Simulation summary

HSEsol+SOC gives orthorhombic ScSbGa2O6 (Pcc2) (remark: doubtful: the cell and its end members may not have kept one structure) an enthalpy of mixing ΔH_mix from the Pcca end members ScGaO3 and SbGaO3 of 23.16 meV atom⁻¹.